Calculated properties

Within PW91, WSO6 (P4mm) (remark: doubtful) is found to have a hole mass (harmonic mean over directions) of 1.456 m_e.
Within revPBE, a sheet of WTe2 is found to have a theoretical band gap of 1.0 eV.
Within GFN1-xTB (tight binding), ordered Si0.5Ge0.5 (#9) ((010) in-plane biaxial strain of -1%) is found to have a theoretical smallest direct gap of 0.173 eV.
gamma-MoC (P-6m2) was studied in PET-MAD-S 1.6 (machine-learned potential), where its lowest optical phonon at the zone centre (negative if imaginary) equals 510.3 cm⁻¹.
Al1 Cu2 Zr1 (#225) (lattice fixed to that of ZrCu2Cd) was studied in GGA-PBEsol, where its density of states within about 0.2 eV of the Fermi level equals 0.349 states/eV per atom and its mean Fermi velocity equals 6.707 10⁵ m/s.
ordered Ba0.5Sr0.5TiO3 (#225) was studied in GGA-PBE, where its formation energy equals -3.1 eV per atom.
antiperovskite Na3OI ((001) in-plane biaxial strain of -1.2%) was studied in GGA-PBE, where its volume equals 21 Å³ per atom.
Within PBE+U, Ag2 F7 In1 V1 (#74) is found to have a largest spin moment on one atom of 2.560 μB.
Mg4CePtAg2 (R-3m) (-0.5% uniaxial strain along [11-20]) was studied in PET-OMat-S (machine-learned potential), where its volume equals 22 Å³ per atom.
Within GGA-PBEsol, ordered Ga0.75Al0.25As (#25) is found to have a lattice constant a of 4.010 Å, a lattice constant b of 8.024 Å, a lattice constant c of 5.656 Å, a density of 4.889 g/cm³, a mean distance to the nearest neighbour of 2.452 Å and a shortest distance from Ga to its first shell of neighbours of 2.450 Å.
Within LDA, a 2D slab of ordered In0.5Ga0.5S0.5Se0.5 (under an in-plane biaxial strain of +0.5%) (remark: doubtful) is found to have an ionization potential of 5.9 eV.
Within MACE-MPA-0 (machine-learned potential), ordered Hf0.25Zr0.5Ti0.25Se2 (#115) (remark: without LO-TO splitting) is found to have a highest zone-center phonon frequency of 215 cm⁻¹.